DFT results

[LDA + Landauer transport] Mn substituting for Al at the Σ7 (321)[-111] symmetric tilt grain boundary in CsCl-type RuAl, 1.0 solute atoms per nm² (remark: the same calculation in r2SCAN missed its lab check on pure metals' clean boundaries; the solute hardly binds there; the solute's site lies off the boundary plane; what a magnetic solute adds depends strongly on the functional; may not be converged): solute-induced increase in specific grain boundary resistance = 0.17 fΩ m², areal resistance = 1.23 fΩ m², average reflection probability R = 62.7 %, Landauer conductance per unit area = 0.5098 ×10¹⁵ S/m²
[PBEsol on rescaled r2SCAN geometries] Ru [P6_3/mmc], H-O interstitial pair, 96-site supercell (remark: not checked against measurements): maximum binding energy among the configurations examined (attraction positive) = -0.004 eV
[PBEsol on HSE06 geometries] monoclinic HfO2, Si dopant on a Hf site neighboring a W dopant on a Hf site (SiHf–WHf), charge 0, spin 1, about C1 symmetry, nucleus: W with 7 O at 2.03 to 2.36 Å, part of the defect and with the most spin (remark: transition-metal guests' couplings missed their lab check; the orbital term is left out, and may be large; the isotropic part lacks core polarization): anisotropic ¹⁸³W hyperfine coupling constant b (A∥ = a + 2b) = 13.1 MHz
[r2SCAN+rVV10//rev-vdW-DF2] reaction Al(CH3)3* + ZrF4* → Al(CH3)3F* + ZrF3* on Al-terminated D023-ZrAl3(110) (remark: the same calculation in rev-vdW-DF2 missed its lab check; the barrier may be too low, as DFT didn't follow the whole path): reaction barrier referenced to the separately adsorbed reactants = 1.63 eV
[r2SCAN+rVV10] α-cristobalite SiO2(101) with 4.9 single silanols per nm², loss peak (mostly the O-H stretch of hydrogen-bonded OH bonded to Si) in the infrared difference spectrum (after less before, reacting groups only, field normal to the surface, 20 cm-1 line width) of the step Zr-O-H* + Hf(NMe2)4 → Zr-O-Hf(NMe2)3* + HNMe2 (earlier: ZrCl4 binds at O-H and loses Cl as HCl, then H2O replaces the grafted group's Cl with OH, releasing HCl (three times)), 1.6 nm² cell (remark: not checked against measurements; the product may have lower forms): lost infrared intensity, normalised to one cell and quoted for a single line of matching height = 250 km/mol
[r2SCAN+rVV10] a single Cl adatom on Rh(100) (remark: not checked against measurements; the program warned about an electronic state): energy of adsorption from the free atom (negative for stable adsorption) = -4.056 eV
[r²SCAN] In-Ga-Zn oxide (amorphous, 10:1:1 metal atomic ratio), In atom (bonded to 6 O; 3.17 Å from the defect) at interstitial H (charge -1; as a hydroxyl; nearest metals Ga at 2.5 Å, In at 2.7 Å, In at 2.9 Å, In at 2.9 Å and In at 2.9 Å) (remark: not checked against measurements; a learned potential made the glass; metals trap two of the electrons, and in HSE06 such forms are almost never as stable as charge +1; without the cell's charged background, about 0.2 eV higher per unit of positive charge; with the core hole its sign may differ): initial-state chemical shift of the In 1s binding energy from its mean in the defect-free film = 0.06 eV, initial-state contribution to the In 1s binding energy shift, referenced to the same atom with no defect present = 0.22 eV
[r²SCAN] amorphous Ga-Zn oxide (Ga:Zn = 1:5), Zn atom (bonded to 4 O; 3.65 Å from the defect) at interstitial H (charge -1; as H on metal; nearest metals Zn at 1.6 Å, Zn at 1.7 Å, Zn at 3.1 Å, Zn at 3.5 Å and Ga at 3.5 Å) (remark: such values missed their lab check; a learned potential made the glass; usually not the lowest form at this charge; includes a lasting rearrangement of the glass): ⁶⁷Zn quadrupole coupling constant (C_Q) = 17.2 MHz, η (EFG) = 0.74
[r2SCAN+rVV10 + transition-state theory with a kT/h prefactor] regular Si-O bond near the a-Al2O3/a-SiO2 interface, 0.4 Å into the amorphous Al2O3 from interface 1, total charge 0, reaction: among the atoms of Si-O + a free H atom, a step that breaks Al-O, Al-O and Al-O and forms Al-O and O-H (remark: one path at one site in one model; a more direct path may be much lower; not checked against measurements): common logarithm of the forward rate coefficient in s⁻¹, with zero-point correction, at 125 °C = -8.7, common logarithm of the forward rate coefficient in s⁻¹, with zero-point correction, at 400 °C = 0.3, log10 kr (s⁻¹, ZPE-corrected, T = 125 °C) = 10.1, log10 kr (s⁻¹, ZPE-corrected, T = 400 °C) = 11.5
[ωB97X-D3(BJ)] the product complex of the gas-phase protolysis NbCp(CO)4 + CH3OH → Nb(CH3O)(CO)4 + CpH, singlet: r(H–C) for the bond made in the reaction = 1.10 Å, Mayer bond order (MBO) of the H–C bond created during the reaction = 0.95
[LAK on r2SCAN geometries] amorphous In-Ga oxide (In:Ga = 1:1), O atom (bonded to 3 In at 2.10 to 2.14 Å), defect-free, quenched sample 7 (remark: such values missed their lab check; a learned potential made the glass): electric quadrupole coupling constant C_Q of the O-17 nucleus = 4.89 MHz
[r2SCAN+rVV10//rev-vdW-DF2] adsorbed Si2Cl6 on the silicon-terminated (10-12) surface of TaSi2 already bearing 6.5 CH3O per square nanometer, 1.53 nm² cell (remark: the same calculation in rev-vdW-DF2 missed its lab check on clean surfaces): E_ads (negative if bound) = -0.41 eV, weakening of adsorption relative to the clean surface (positive if weaker) = 0.13 eV
[r²SCAN] β-Si3N4 [P6_3/m], Mg dopant on a Si site neighboring a Si antisite on the N site (MgSi–SiN), charge -1, C1 symmetry, local vibrational mode: the highest of 6, mostly of atoms other than the defect's Mg (remark: the structure may be metastable in r2SCAN): fractional contribution to the kinetic energy of the mode from one nitrogen atom located 1.94 Å from the defect magnesium = 0.73, normalised kinetic energy distribution (KED) weight of the Si atom contributing more to the mode out of 2 nearby = 0.09, fractional contribution of a nearby silicon atom to the kinetic energy of the mode (lesser of 2 such contributions) = 0.07, fractional contribution to the kinetic energy of the mode from one nitrogen atom located 1.92 Å from the defect magnesium = 0.05
[r²SCAN] In-Ga-O in the amorphous phase (In:Ga at. ratio 1:2), O atom (bonded to 2 In and 1 Ga; 3.66 Å from the defect) at an O vacancy holding two H (charge +2; as one H on metal and a hydroxyl; the missing O was bonded to 2 In and 1 Ga; nearest metals Ga at 1.9 Å, In at 2.3 Å, In at 2.4 Å, In at 3.4 Å and Ga at 3.5 Å) (remark: such values missed their lab check; a learned potential made the glass; includes a lasting rearrangement of the glass): electric quadrupole coupling constant C_Q of the O-17 nucleus = 5.65 MHz, η (EFG) = 0.51
[LAK with a full core hole on r2SCAN geometries] a-InGaZnO4 cooled at a rate of 270 × 10¹² K/s, O atom (neighbours Ga at 1.84 Å (which has 4 O), In at 2.10 Å (5 O), In at 2.13 Å (6 O)), defect-free, quenched sample 8, 1 eV broadening, energy scale calibrated to ZnO's measured peak (remark: such values missed their lab check; a learned potential made the glass): X-ray absorption onset E_onset at the O K edge (0.25 Mb criterion) = 531.67 eV, O K-edge absorption centroid position in the 528–548 eV window = 538.49 eV, E_peak (O K-edge XAS, peak 1 of 2) = 533.4 eV, O K-edge XAS peak position (peak 2 of 2) = 540.1 eV
[ωB97M-V/SMD//B3LYP-D4] transition state in the aqueous cleavage of the Si-H bond of SiH2(SiH3)-H (a cluster model of silicon) by acid hydrolysis with H3O⁺, 3 further explicit waters, etchant at 1 mol/L, direct path with no adduct; at this point: Si-O forms, Si-H breaks and 2 H transfers: Wiberg bond order (WBO) of the silicon–hydrogen bond to the leaving group = 0.42, IAO atomic charge at the Si centre = 0.59 e, intrinsic atomic orbital (IAO) charge of the departing hydrogen = -0.20 e, Wiberg bond order of the Si–O bond being formed = 0.33
[HSE06] Al8SbAs7 [F-43m], Mn interstitial (Mn_i), an ordered alloy (remark: a lower state may be missing; this method missed its lab check on levels): ZPL energy for hole capture by the +1 charge state = 1.20 eV, lattice reorganization energy λ (h⁺ capture, initial q = +1) = 0.19 eV, ⟨ħω⟩ (h⁺ capture, initial q = +1) = 35 meV, lower bound on the HR factor for hole capture at charge +1 = 5.3, classical barrier for nonradiative hole capture in charge state +1 = 1.35 eV, PL band maximum ħω_max for radiative capture of a VBM hole in charge state +1 = 1.01 eV
[LAK on r2SCAN geometries] Ga-Zn-O in the amorphous phase (Ga:Zn at. ratio 2:1), Ga atom (bonded to 4 O; 3.79 Å from the defect) at an O vacancy (charge +2; the missing O was bonded to 2 Ga and 1 Zn; nearest metals Zn at 2.2 Å, Ga at 2.7 Å, Ga at 3.3 Å, Ga at 3.5 Å and Zn at 3.5 Å) (remark: such values missed their lab check; a learned potential made the glass): ⁷¹Ga quadrupole coupling constant (C_Q) = 22.2 MHz
[RPBE ΔSCF on r2SCAN+rVV10 geometries] clean Cu(111), Cl atom (bonded to C, and to Cu of the surface) of intact adsorbed CH3Cl, coverage 1.14 per nm²: Cl 2p3/2 core-level binding energy relative to EF (calibrated against one experimental peak) = 200.12 eV
[TASK] substitutional N on an O site near the amorphous HfO2/amorphous InGaZn4O7 interface, 2.9 Å into the amorphous InGaZn4O7 from interface 2, at a site bonded to 1 Ga + 3 Zn (remark: one site in one model; a metastable level in HSE06; the glass itself may hold the carrier; includes a wider rearrangement of the stack; not converged with the cell's size; its depth differs with its charge; the same calculation in HSE06 missed its lab check): (+3/+2) charge transition level above the a-InGaZn4O7 VBM = 1.29 eV, (+1/0) charge transition level above the a-InGaZn4O7 VBM = 1.44 eV
[r2SCAN ΔSCF] Ga-Zn-O in the amorphous phase (Ga:Zn at. ratio 5:1), Zn atom (with a share of the trapped electrons; neighbours O at 1.95, 2.08 and 2.39 Å; nearest metal Ga at 2.36 Å; 2.25 Å from the defect) at interstitial H (charge -1; as a hydroxyl; nearest metals Zn at 2.2 Å, Ga at 2.6 Å, Ga at 2.7 Å, Ga at 2.8 Å and Ga at 2.9 Å) (remark: not checked against measurements; a learned potential made the glass; metals trap two of the electrons; includes a lasting rearrangement of the glass; without the cell's charged background, about 0.2 eV higher per unit of positive charge): XPS chemical shift ΔEb of the Zn 2p level relative to its mean in the defect-free film = 0.27 eV
[LAK on r2SCAN geometries] In-Ga-Zn oxide (amorphous, 1:3:6 metal atomic ratio), O atom (bonded to 1 In and 3 Zn; 3.47 Å from the defect) at an O vacancy (charge +2; the missing O was bonded to 1 Ga and 3 Zn; nearest metals Zn at 2.3 Å, Zn at 2.5 Å, Zn at 2.6 Å, Ga at 2.8 Å and Zn at 3.2 Å) (remark: such values missed their lab check; a learned potential made the glass; includes a lasting rearrangement of the glass): electric quadrupole coupling constant C_Q of the O-17 nucleus = 2.34 MHz
[r²SCAN] In-Ga-Zn oxide (amorphous, 5:1:3 metal atomic ratio), O atom (neighbours Zn at 1.93 Å (which has 4 O), Zn at 1.98 Å (4 O), Zn at 2.00 Å (4 O), In at 2.35 Å (5 O); 3.05 Å from the defect) at an O vacancy holding one H (charge +1; as H on metal; the missing O was bonded to 3 In and 1 Zn; nearest metals Zn at 1.9 Å, In at 2.1 Å, In at 2.2 Å, In at 2.8 Å and Zn at 3.0 Å) (remark: such values missed their lab check; a learned potential made the glass): electric quadrupole coupling constant C_Q of the O-17 nucleus = 5.45 MHz, η (EFG) = 0.46
[HSE06] cubic GaAs, As antisite on the Ga site neighboring a Ga monovacancy (AsGa–VGa), net spin 0 μB at charge -1 and 1 μB at charge -2 (remark: from an extrapolated curve; such barriers missed their lab check, and real ones can be far lower): height of the crossing point above the initial-state minimum in the configuration coordinate diagram, hole capture at q = -2 = 2.43 eV
[ωB97M-V//ωB97X-D3(BJ)] gas-phase dissociation La(SMe)3⁺ → La(SMe)2 + SMe⁺ (rearranged) (remark: not checked against measurements): 0 K dissociation energy = 4.03 eV
[HISS] 4H-SiC, N dopant on a C site neighboring a N interstitial (N_C–N_i), on the quasi-cubic site of C, net spin 0 μB at charge +2 and 1 μB at charge +1 (remark: the pair isn't bound at some charges; such barriers missed their lab check, and real ones can be far lower): height of the crossing point above the initial-state minimum in the configuration coordinate diagram, hole capture at q = +1 = 0.00 eV, hole capture barrier from Marcus theory (initial charge state +1) = 0.00 eV
[HSE06] orthorhombic Sb2Se3, K dopant on a Sb site (KSb), on the 4c site with 6 Se neighbours at a mean 2.95 Å: K–Se nearest-neighbour bond length for charge 0 = 3.08 Å, K off-site displacement, q = 0 = 0.70 Å, K–Se nearest-neighbour bond length for charge -2 = 3.12 Å, K off-site displacement, q = -2 = 0.49 Å
[LAK on r2SCAN geometries] In-Zn-O in the amorphous phase (In:Zn at. ratio 5:1), O atom (bonded to 3 In and 1 Zn; 3.65 Å from the defect) at an O vacancy (charge +2; the missing O was bonded to 3 In and 1 Zn; nearest metals Zn at 2.1 Å, In at 2.4 Å, In at 2.5 Å, In at 2.6 Å and In at 3.1 Å) (remark: such values missed their lab check; a learned potential made the glass; the sign means little, as η is near 1): electric quadrupole coupling constant C_Q of the O-17 nucleus = 3.47 MHz
[RPBE//r2SCAN+rVV10] bare Si0.5Ge0.5(100) with buckled dimers (p(2×2)), etch step NF3(g) → F (on 1 Si) + NF2 (on 1 Ge) (NF3 breaking its N-F bond), 1.22 nm² cell (remark: not checked against measurements; one random arrangement of the alloy): intrinsic activation barrier (referenced to the adsorbed reactants) = 0.02 eV, saddle-point energy relative to the separated-reactant asymptote = 0.32 eV, backward barrier = 3.58 eV, overall energy barrier (largest rise from any state to a later one) = 0.32 eV
[LAK on r2SCAN geometries] In-Ga-Zn oxide (amorphous, 4:1:1 metal atomic ratio), In atom (bonded to 5 O at 2.06 to 2.31 Å) (the higher in coupling of 2 such), defect-free, quenched sample 5 (remark: such values missed their lab check, which had only other elements; a learned potential made the glass): C_Q (e²qQ/h) of ¹¹⁵In = 420 MHz
[PBEsol ΔSCF on r2SCAN+rVV10 geometries] bare (101) surface of anatase TiO2, surface Ti atom (bonded to 5 O, and to F of the adsorbate; 0.6 Å below the adsorbate-free surface's top heavy atom) beside reacted ClF3 (split into ClF2 (on O) and F (on Ti)), coverage 0.86 per nm² (remark: its lab check passed, but had no case like this; other products may be lower; less sure, as electrons probably drifted into a level that the hole pulls down; less sure for a transition metal in a compound): ΔEB(Ti 2p3/2) relative to the substrate line = 0.30 eV
[r2SCAN with a full core hole] Ga-Zn-O in the amorphous phase (Ga:Zn at. ratio 1:1), O atom (neighbours Ga at 1.80 Å (which has 4 O), Ga at 1.88 Å (4 O), Zn at 1.95 Å (5 O)), defect-free, quenched sample 4, 1 eV broadening, energy scale calibrated to ZnO's measured peak (remark: such values missed their lab check; a learned potential made the glass): X-ray absorption onset E_onset at the O K edge (0.25 Mb criterion) = 532.81 eV, O K-edge absorption centroid position in the 528–548 eV window = 538.98 eV, E_peak (O K-edge XAS, peak 1 of 4) = 535.0 eV, O K-edge XAS peak position (peak 2 of 4) = 537.2 eV, energy of the 3rd of 4 absorption maxima at the oxygen K edge = 539.2 eV, energy of the 4th of 4 peaks in the oxygen K-edge X-ray absorption spectrum = 543.2 eV